First-principles data

crystal; system; theory; remark; harmonic wavenumber of the band's lowest mode [cm-1]; harmonic wavenumber of the band's highest mode [cm-1]
otherwise H-covered Si(110); "band of the bend of SiH bonded to three Si (the lower in wavenumber of 2 such; 2 modes per cell) at the reacting site after the step Si2H6(g) → SiH3* + SiH3* (at two bonded surface atoms (bare Ge and bare Ge)), 1.3 nm² cell"; r2SCAN+rVV10; the product may have lower forms; 608; 615
Q³ α-cristobalite SiO2(101) surface (4.9 SiOH nm⁻²); band of the rock of CH3 bonded to Si (2 modes per cell) at the reacting site after the step O-H* + SiMe2(NMe2)2 → O-SiMe(NMe2)2* + CH4, 1.6 nm² cell; r2SCAN+rVV10; "such values missed their lab check in r2SCAN+rVV10; the product may have lower forms"; 808; 818